Computed values

formula, symmetry, functional, remark, ΔE_mix vs. Pmm2 In2Al2NAs3 and Pmm2 In2Ga2NAs3 [meV atom⁻¹]
In4Al3GaN2As6, No. 8, HSE06, doubtful: it includes the strain energy of another functional's geometry, 0.508